{"compound": "trigonal Ag₂AlGaS₄", "space_group": "P3m1, no. 156", "system": "3/3 superlattice", "method": "PBEsol", "energy of formation [eV/atom]": -0.58}
{"compound": "monoclinic LaYZn₂As₂O₂", "space_group": "P2₁/m, no. 11", "system": "2/2 superlattice", "method": "r2SCAN", "energy of formation [eV/atom]": -2.09}